Compound; Space group; Case; Theory; Remark; Substitution energy E_sub [eV]
Li2NbO3; C2/m, monoclinic; Sb_{Nb} center, substituted fraction x = 1/6; HSE06; -; 5.07
Zr5InPb3; P63/mcm, hexagonal; Cd_{In} center, substituted fraction x = 1/4; LDA; doubtful: it includes the strain energy of another functional's geometry; 0.39
ordered PbSe0.5Te0.5; Pmm2, orthorhombic; Bi_{Se} center, substituted fraction x = 1/8; MACE-MPA-0 (machine-learned potential); -; 1.47
Cu2CdGeS3Se; Cm, monoclinic; Na_{Cd} center, substituted fraction x = 1/4; PET-OMat-S (machine-learned potential); -; -0.71
RuO2; P42/mnm; Si substituting for O, 1 in 16; SevenNet-l3i5 (machine-learned potential); -; 3.46
ordered W0.5Mo0.5SSe; Pmn21, orthorhombic; Ta_{W} center, substituted fraction x = 1/4; optB88-vdW; doubtful: it includes the strain energy of another functional's geometry; -0.86
4H-metallic silver; -; Sn_{Ag} center (site 1 of 2), substituted fraction x = 1/36; LDA; doubtful: it includes the strain energy of another functional's geometry; -0.37
Fr2ScInBr6; Fm-3m, cubic; Pb_{In} center, substituted fraction x = 1/4; PBEsol; doubtful; 1.08
Zn7S5Te2; P1, triclinic; Sb_{S} center (site 3 of 5), substituted fraction x = 1/10; HSE06; doubtful: it includes the strain energy of another functional's geometry; 3.08
Y5Ge3; P63/mcm, hexagonal; Cd_{Ge} center, substituted fraction x = 1/12; r2SCAN+D3(BJ)-ATM; -; 2.20
C15 TaV2; -; In_{Ta} center, substituted fraction x = 1/8; optB88-vdW; doubtful: it includes the strain energy of another functional's geometry; 1.03
CsCl-type CoFe; -; Cd_{Fe} center, substituted fraction x = 1/16; r2SCAN; -; 1.58
SbGaS2Te; Cc, monoclinic; Se_{Te} center, substituted fraction x = 1/6; HSE06; doubtful: it includes the strain energy of another functional's geometry; -0.42
MoVS3Se; P1, triclinic; Nb_{Mo} center (next to 4 S and 2 Se), substituted fraction x = 1/4; vdW-DF; doubtful: it includes the strain energy of another functional's geometry; -0.83
TaNb2C2; R-3m; V substituting for Nb, 1 in 14; HSE06; -; 0.38
AgCd2AlS4; I-42m, tetragonal; Sn_{Al} center, substituted fraction x = 1/4; r2SCAN; -; 3.11
VWTaC3; P3m1, trigonal; Cr_{V} center, substituted fraction x = 1/4; LDA; doubtful: it includes the strain energy of another functional's geometry; 1.55
D019 MoIr3; -; Zn_{Ir} center, substituted fraction x = 1/18; r2SCAN+SOC; doubtful: it includes the strain energy of another functional's geometry; 0.70
Ru2Al3; I4/mmm, tetragonal; Pb_{Ru} center, substituted fraction x = 1/18; LDA; doubtful: it includes the strain energy of another functional's geometry; 3.32
Y5CuTe4; I4/m, tetragonal; Au_{Cu} center, substituted fraction x = 1/4; PBEsol; -; -1.45
Ga5AlSn; P4/mmm, tetragonal; In_{Sn} center, substituted fraction x = 1/4; PET-MAD-S 1.6 (machine-learned potential); -; -0.29
LaCo5P3; Cmcm, orthorhombic; As_{P} center (6-fold site), substituted fraction x = 1/12; optPBE-vdW; -; 0.80
Mg3Nb6O11; P-3m1, trigonal; Ta_{Nb} center, substituted fraction x = 1/12; vdW-DF-C09; doubtful: it includes the strain energy of another functional's geometry; -0.03
MnCo2CSn; P4/mmm, tetragonal; Ni_{Co} center, substituted fraction x = 1/12; MACE-MPA-0 (machine-learned potential); -; 0.17